formula	space group	functional	ρ [g/cm³]	ΔE vs. competing phases [meV per atom]	energy of cohesion [eV per atom]
ZnWS4	I-4	r2SCAN+rVV10	4.39	247	4.27